compound, space group, case, theory, remark, result
disilicon dinitride oxide (Si2N2O), #36, "substitutional B impurity at the Si site paired with a substitutional C impurity at the N site (BSi–CN), energetically preferred configuration in each charge state", HSE06 hybrid DFT, the supercell may bias an open shell's anisotropy; not checked against measurements, "linear strain dependence of the formation energy under in-plane biaxial tension on (001), defect charge -1, Fermi level pinned at the valence band edge 53 meV/%; strain derivative of the defect formation energy under uniaxial tension along [100], charge state -1, Fermi level at the VBM 19 meV/%"
monoclinic (P21/c) HfO2 with Sr on 6.25% of the cation sites and Nb on 12.5% of the cation sites, -, "stress-free, one quasi-random Hf26Nb4Sr2O64 cell", r2SCAN+rVV10, -, effective CN of Nb 6.2; mean bond length of niobium atoms 2.030 Å; effective CN of Hf 6.7; mean bond length of hafnium atoms 2.127 Å; effective CN of Sr 6.8; mean bond length of strontium atoms 2.373 Å
amorphous form of Ga2O3, -, "O atom (bonded to 3 Ga; 3.39 Å from the defect) at interstitial H (charge -1; as H on metal; nearest metals Ga at 1.6 Å, Ga at 1.8 Å, Ga at 2.8 Å, Ga at 2.9 Å and Ga at 3.0 Å)", r2SCAN meta-GGA, "not checked against measurements; a learned potential made the glass; usually not the lowest form at this charge; without the cell's charged background, about 0.2 eV higher per unit of positive charge; with the core hole its sign may differ", "initial-state O 1s binding energy relative to the average for oxygen in the defect-free film 0.70 eV; O 1s binding energy shift without final-state effects, relative to the same atom in the absence of the defect 0.20 eV"
gas-phase reaction Fe(CO)4(thf) → Fe(CO)3(thf) + CO, -, thf: tetrahydrofuran, a collision-limit estimate on ωB97M-V//PBE0-D3(BJ), "not checked against measurements; unsure, as CCSD(T) disagrees; a ground state's spin is unsure", log10 of the upper-bound first-order rate constant (s⁻¹) in the high-pressure limit at 200 °C 10.1; log10 of the upper-bound first-order rate constant (s⁻¹) in the high-pressure limit at 300 °C 11.8; log10 of the upper-bound first-order rate constant (s⁻¹) in the high-pressure limit at 400 °C 13.0
O vacancy plus H close to the interface between orthorhombic-phase Hf0.5Zr0.5O2(100) and amorphous SiO2, -, "3.0 Å from interface 1, on the orthorhombic Hf0.5Zr0.5O2 side", r2SCAN meta-GGA, one site in one model; a nearby site is lower; a lower state of another sort isn't counted; not checked against measurements, "energy of the passivation reaction with H2 molecules (negative if exothermic), Fermi energy at mid-gap of o-phase Hf0.5Zr0.5O2 -0.29 eV"
amorphous Ni36Al54N10, -, melt-quenched, LDA on PBEsol geometries, a learned potential made the glass, Fermi-level density of states 0.32 states/(eV atom)
elementary step CH2C(CH2)N* → CH2CN* + CH2* over the Ni/Si termination of NiSi(111) after deposition of 2.6 Ni atoms per nm², -, 1.16 nm² surface supercell, r2SCAN+rVV10//rev-vdW-DF2, not checked against measurements, ΔrE for separately adsorbed species 0.15 eV
wurtzite AlN with Zn on 8.33% of the cation sites and Hf on 8.33% of the cation sites, -, "(0001) film at -1% biaxial strain, one quasi-random Al40Zn4Hf4N48 cell, lowest unconstrained path found for polarization reversal in 48 formula units", r2SCAN+rVV10, -, saddle-point volume per cation site 21.76 Å^3; saddle-point c/a ratio 1.639; calculated electronic band gap (at the transition state) 2.90 eV
amorphous GeO2 network, -, "reaction Ge-O + HBr → Ge-Br + H-O of one molecule with one Ge-O bond, host alone without the guest molecule, one representative 1.76 Å bond in a 116° Ge–O–Ge linkage, with 4 O ligands on the Ge to be attacked and 2 Ge on the leaving O", r2SCAN+rVV10, a learned potential made the glass, net Bader charge of the germanium atom under attack 2.49 e; atoms-in-molecules (AIM) net charge of the leaving oxygen -1.23 e
4H-carborundum, #186, "substitutional Mg impurity at the Si site paired with a Si-on-C antisite defect (MgSi–SiC), 4H polytype, charge +4, Cs symmetry, atom: the defect's Si, with 4 C, 1 Mg and 3 Si as neighbours", r2SCAN meta-GGA, further local modes may be missing, on-site force constant along the stiffest axis (all other atoms fixed) 32.5 eV/Å²; second-largest eigenvalue of the single-atom Hessian (all other atoms frozen) 28.5 eV/Å²; on-site force constant along the softest direction (all other atoms fixed) 23.5 eV/Å²
polar orthorhombic hafnium(IV) oxide, #29, "substitutional La impurity at the Hf site paired with a substitutional Y impurity at the Hf site (LaHf–YHf), charge -1, spin 1/2, about C1 symmetry, nucleus: O with 1 Hf at 2.06 Å, 1 O at 2.12 Å, 1 Y at 2.23 Å and 1 La at 2.29 Å, with the most spin", r2SCAN on HSE06 geometries, this charge is never the stable one; the electron may be partly the host's own; in a test radical the isotropic part was over 25% off the all-electron value, isotropic ¹⁷O HFCC -81.0 MHz; anisotropic part b of the ¹⁷O hyperfine interaction (A∥ = a_iso + 2b) -84.7 MHz
gaseous ScEtCl2, -, name: dichloro(ethyl)scandium, binary-encounter-Bethe (BEB) theory on G0W0 levels//ωB97X-D3(BJ), not checked against measurements, total ionization cross section at an incident electron energy of 70 eV 16.7 Å²; total ionization cross section at an incident electron energy of 100 eV 16.0 Å²; total ionization cross section at an incident electron energy of 200 eV 12.4 Å²; total ionization cross section at an incident electron energy of 500 eV 7.18 Å²; total ionization cross section at an incident electron energy of 1000 eV 4.32 Å²
near-interface O vacancy in polar-face SiO2/4H-SiC interface model 3, -, "1.9 Å into the amorphous SiO2 from interface 1, the Si face, (0001), of 4H-SiC against SiO2, total charge 0, reaction: Si-Si + H2 → Si-H + H-Si", HSE06 + transition-state theory with a kT/h prefactor, one path at one site in one model; not checked against measurements, log10(k_rev/s⁻¹) with zero-point energy correction at 125 °C -19.1; log10(k_rev/s⁻¹) with zero-point energy correction at 400 °C -5.8
Si-terminated Mo5Si3(110) slab with adsorbed cyclo[CH(SiI)CHCHCHCH], -, -, rev-vdW-DF2, a bond is so stretched that an adsorbate may be little more than its pieces, "d(I_ads–Mo_surf), shortest 2.85 Å; shortest bond from adsorbate Si to surface Si 2.35 Å; d(Si_ads–Mo_surf), shortest 2.59 Å; d(C_ads–Mo_surf), shortest 2.54 Å; d(C_ads–Si_surf), shortest 1.92 Å; d_Si–C of the adsorbed species 1.93 Å"
gallium mononitride (GaN), -, "substitutional Mg impurity at the Ga site paired with a substitutional Si impurity at the Ga site (MgGa–SiGa), charge state 0", r2SCAN meta-GGA, -, "Bader charge on a single N atom at 1.1 Å from the defect centre -1.98 e; N Bader charge (mean of 2 atoms, 2.4 Å from defect centre) -1.85 e; N Bader charge (mean of 2 atoms, 2.6 Å from defect centre) -1.72 e; Ga Bader charge (mean of 4 atoms, 2.7 Å from defect centre) 1.61 e; Bader charge on a single N atom at 3.2 Å from the defect centre -1.85 e; Bader charge on a single N atom at 3.5 Å from the defect centre -1.72 e"
first transition state (TS1) along the pathway by which H3PO4 breaks the Zr–O bond of Zr(OH)3-OZr(OH)3 (a cluster representing ZrO2) in water, -, "6 further explicit waters, etchant at 1 mol/L, a path on which the metal first binds the new group; at this point: Zr-O forms", ωB97M-V/SMD//B3LYP-D4, -, Wiberg index of the scissile Zr–O bond to the leaving group 0.56; intrinsic atomic orbital (IAO) charge on the Zr center 1.76 e; charge of the departing O atom in the intrinsic atomic orbital basis -0.79 e; Wiberg index for the partially formed Zr-O bond 0.12
IGZO (ZnInGaO4), #160, "substitutional Ba impurity at the In site (BaIn), ordered approximant, 1e20 defects/cc, each with charge -1, excl. free-carrier scattering, directional avg.", r2SCAN + T-matrix and Boltzmann transport, "this method missed its lab check on dopants that give free carriers; the defect's scattering is probably a little low; the real, disordered material conducts heat much less well", phonon thermal conductivity at 300 K with defect-induced force-constant changes but no mass difference 20.5 W/(m·K)
theta-aluminum(III) oxide, -, "Cr(i) migration, path: the lowest for long-range travel along one line, charge 0", r2SCAN meta-GGA, a rival form or path lies close; the supercell may bias an open shell's anisotropy; not checked against measurements, strain derivative of the migration barrier for biaxial strain in the (001) plane (tensile positive) 20 meV/%; slope of the hopping barrier versus tensile strain for uniaxial loading along [100] 0 meV/%
C, Fd-3m, "Sn on C's site next to interstitial C, charge -1, Cs symmetry, local vibrational mode: the highest of 5 found about its light atoms, mainly a stretch of C-C", RPBE at r2SCAN's lattice, "the defect has a further local mode, which wasn't calculated", harmonic vibrational wavenumber 1837 1/cm
intermediate (IM) on the aqueous-phase pathway for Ti–O bond breaking by HF in the Ti(OH)2F-OTi(OH)3 cluster model of TiO2, -, "3 further explicit waters, etchant at 1 mol/L, a path on which the metal first binds the new group; at this point: with the bond whole and a new group other than water on the metal", B3LYP-D4/C-PCM, -, distance between the central Ti and the leaving O 1.754 Å
aluminium nitride (AlN), -, "substitutional B impurity at the Al site paired with the N self-interstitial (B(Al)–N(i)), charge +2, spin 1/2, about Cs symmetry, nucleus: N with 1 N at 1.41 Å and 3 Al at 1.94 to 2.21 Å, 1.41 Å from the atom with the most spin", r2SCAN on HSE06 geometries, in a test radical the isotropic part was over 25% off the all-electron value, isotropic hyperfine parameter A_iso of ¹⁴N 6.18 MHz; axial part b of the ¹⁴N hyperfine interaction (A∥ = a_iso + 2b) 7.49 MHz
titanium monosilicide (TiSi), #62, stoichiometric compound, PBEsol + transition-state theory with r2SCAN vibrations, the same calculation in r2SCAN missed its lab check on diffusion in compounds; leaves out a mechanism that could be faster; a lower path may exist, "lg D of Ti parallel to c at 100 °C, mass-transport diffusivity rather than tracer diffusivity, D in cm² s⁻¹ -78.7; lg D of Ti parallel to c at 300 °C, mass-transport diffusivity rather than tracer diffusivity, D in cm² s⁻¹ -50.9; lg D of Ti parallel to c at 400 °C, mass-transport diffusivity rather than tracer diffusivity, D in cm² s⁻¹ -43.2"
gaseous GaCl, -, name: gallium monochloride, binary-encounter-Bethe (BEB) theory on G0W0 levels//ωB97X-D3(BJ), not checked against measurements, electron-impact ionisation rate coefficient for Maxwellian electrons at kT = 2 eV 2.6e-16 m³/s; electron-impact ionisation rate coefficient for Maxwellian electrons at kT = 3 eV 2e-15 m³/s; electron-impact ionisation rate coefficient for Maxwellian electrons at kT = 5 eV 1.2e-14 m³/s; electron-impact ionisation rate coefficient for Maxwellian electrons at kT = 10 eV 5.7e-14 m³/s
bare Ta(110) surface, -, "N atom (bonded to 2 C, and to 2 Ta of the surface) of intact adsorbed pyridine, adsorbate coverage of 0.81 per nm²", r2SCAN ΔSCF on r2SCAN+rVV10 geometries, not checked against measurements, "core-level N 1s binding-energy shift (relative to N bonded to 2 C in gaseous pyridine, after adding the adsorbate-free surface's work function) -1.09 eV; initial-state part of the N 1s shift (relative to N bonded to 2 C in gaseous pyridine, after adding the adsorbate-free surface's work function) 2.14 eV; final-state (screening) part of the N 1s shift (relative to N bonded to 2 C in gaseous pyridine, after adding the adsorbate-free surface's work function) -3.23 eV"
bare W(110) surface, -, "C atom (bonded to H and 2 C, and to W of the surface; one of 2 alike) of intact adsorbed Pt(MeCp)Me3, adsorbate coverage of 0.88 per nm²", RPBE ΔSCF on r2SCAN+rVV10 geometries, "not checked against measurements; partly dissociated, with a bond stretched by over 18%; at best metastable, as a reacted form is lower", "core-level C 1s binding-energy shift (relative to C bonded to H, 2 C and Pt in gaseous Pt(MeCp)Me3, C-C 1.43 Å, C-Pt 2.33 Å, after adding the adsorbate-free surface's work function) -1.55 eV"
gaseous In(NMe3), -, name: (trimethylamine)indium, binary-encounter-Bethe (BEB) theory on G0W0 levels//ωB97X-D3(BJ), this method missed its lab check, peak electron-impact total ionization cross section (TICS) 17.4 Å²
NiSi2, Fm-3m, "Pt migration by the vacancy mechanism, on Si's site, paired with a vacancy of Si, rich limits set by the pure elements or spontaneous vacancies, ignoring other compounds", PBEsol on r2SCAN geometries, "the same calculation in r2SCAN missed its lab check; a lower, disordered structure isn't counted; may not be converged with the cell's size; an upper bound; diffusion in real samples may be far faster", Q with thermal equilibrium vacancies (Ni-rich limit) 2.14 eV; Q with thermal equilibrium vacancies (Si-rich limit) 2.82 eV
H-decorated V_Si near the Si4O5N2/Si(001) interface, -, "3.4 Å deep in Si, measured from interface 1", HISS, one site in one model; a nearby site is lower; a lower state of another sort isn't counted; not checked against measurements, "Eb(H) at constant q = +1 (vs. free H atom, Eb > 0 means bound) 3.38 eV; Eb(H) at constant q = -1 (vs. free H atom, Eb > 0 means bound) 3.36 eV; Eb(H) at constant q = -2 (vs. free H atom, Eb > 0 means bound) 3.26 eV; binding energy relative to an isolated H atom with the Fermi level at the Si valence band maximum (positive = bound) 3.38 eV; Eb vs. free H atom (EF = EC of Si, positive if bound) 3.36 eV"
reaction Rh(CH2CHCHCH2)(Cp)* → Rh(CH2CHCHCH)(Cp)* + H* on Rh(100), -, -, RPBE//rev-vdW-DF2, "an adsorbate's ring lies on the surface, and has nearly left its metal; it probably has a faster way to split", Ea from the adsorbed reactant 0.61 eV
reaction Co(EtCp)2(g) + 28 N2O(g) → Co(s) + 14 CO2(g) + 9 H2(g) + 28 N2(g), -, -, ωB97M(2) with measured sublimation enthalpies, the same calculation in ωB97M-V missed its lab check, ΔrH(298 K) -81.37 eV
ScAl, Pm-3m, "dissolved Pd, rich limits set by the pure elements or spontaneous vacancies, ignoring other compounds", RPBE on r2SCAN geometries, the same calculation in r2SCAN missed its lab check; may not be converged with the cell's size; this route is in doubt, "Q (V_Sc mechanism, equilibrium, Sc-rich, from the most stable site) 3.37 eV; Al-rich equilibrium activation enthalpy of diffusion via V_Sc, with its most stable site as the zero of energy 1.52 eV"
H2O on Cp-precovered Ru(10-15) (1.8 Cp/nm²), -, 1.69 nm² surface supercell, RPBE//rev-vdW-DF2, the same calculation in rev-vdW-DF2 missed its lab check on clean surfaces, adsorption energy ΔE_ads (exothermic negative) -0.20 eV